DFT results

a regular Si-Si bond with added H and Cl near the interface of Si4O5N2 on Si(001), 1.0 Å into the Si from interface 1
functional: TASK
remark: one site in one model; one charge is only metastable; its rebonding leaves an atom further out short of a bond; the defect moves or rebonds away from this site; the same calculation in HSE06 missed its lab check
transition level above valence band of Si (-1/-2): 1.51 eV

parallel bilayer of H-WTe2 on HfS2 in AbC AbA stacking, stacking written from the bottom layer up, anion sites capitalized, lattice mismatch fully accommodated by strain
functional: optB86b-vdW
remark: not checked against measurements; rough, as the gap is nearly or fully closed
valence band maximum relative to the vacuum above: -4.897 eV
conduction band minimum relative to the vacuum above: -4.903 eV

amorphous In-Ga-Zn-O (In:Ga:Zn = 1:4:1), O atom (neighbours Ga at 1.92 Å (which has 4 O), Zn at 2.13 Å (4 O), In at 2.14 Å (6 O), In at 2.16 Å (5 O); 3.77 Å from the defect) at an O vacancy holding two H (charge 0; as two H on metals; the missing O was bonded to 2 Ga and 1 Zn; nearest metals Ga at 1.8 Å, Ga at 2.4 Å, Zn at 2.6 Å, Ga at 3.0 Å and Ga at 3.6 Å)
functional: r2SCAN ΔSCF
remark: not checked against measurements; a learned potential made the glass; includes a lasting rearrangement of the glass
core-level O 1s binding-energy shift (relative to its element's mean in the defect-free film): 0.37 eV

CH$_2$CHCHCH* + O* → CH$_2$CHCCH* + OH* step on the (100) surface of Rh
functional: harmonic transition-state theory on r2SCAN+rVV10//rev-vdW-DF2
remark: the same calculation in rev-vdW-DF2 missed its lab check on barriers
log10 of the forward rate constant in s⁻¹ (200 °C, per site at unit coverages): -0.5
log10 of the forward rate constant in s⁻¹ (300 °C, per site at unit coverages): 1.8
log10 of the forward rate constant in s⁻¹ (400 °C, per site at unit coverages): 3.5
log10 of the backward rate constant in s⁻¹ (300 °C, per site at unit coverages): -2.0